[r2SCAN+rVV10] Co in Fd-3m: density of states within about 0.2 eV of the Fermi level = 0.787 states/eV per atom, spin polarisation near the Fermi level = -68.32 %, largest spin moment on one atom = 2.037 μB; vs measured: Co (phase not stated): ordered moment = 1.71 μB (for Co, net of 3d and 4s parts, neutron diffraction)